First-principles data

gaseous CuF(hfac)⁻, singlet, anion of: fluoro(hexafluoroacetylacetonato)copper; ωB97X-D3(BJ); central atom–ligand distance d(Cu–F) 1.821 Å; distance from the Cu centre to the nearest ligand O atom 1.917 Å; longest Cu(center)–O(ligand) distance 2.525 Å; min ∠F-Cu-O 111 deg; largest ∠F–Cu–O 166 deg; angle O-Cu-O 82 deg